Simulation summary

the Pd₅TlAs (1 0 0) surface (space group P4/mmm, tetragonal) (Pd₂Tl termination above Pd₃As) was studied in r2SCAN meta-GGA, where its workfunction equals 4.11 eV. Within r2SCAN+rVV10, AgNb₂Se₂S₄ (space group C2/m, monoclinic) is found to have an interlayer spacing in the crystal of 5.98 Å and a shortest interatomic distance between layers of 3.49 Å. Within r2SCAN+rVV10 with HSE06 band edges, a F substitutional on Se in GeSiSe₃ (space group C2/m, monoclinic) (4i site at (0.31, 0, 0.12)) is found to have a (+/0) CTL above the VBM of 0.70 eV, a donor ionization energy (+/0) of 0.84 eV, an acceptor ionization energy (0/-) of 0.71 eV and a (0/-) CTL below the CBM of 0.83 eV. Within HSE06 hybrid DFT, the Gd₂GeO₅ (0 0 1) surface (space group P2₁/c, monoclinic) (O (out of GdO) termination above Gd, Ge, half a layer of O, O, O, Gd (out of GdO), GdO, O, O, Gd, Ge, 4 O, Ge, Gd, O, O, GdO and GdO, from the bulk band edges) is found to have an electron affinity of 2.75 eV.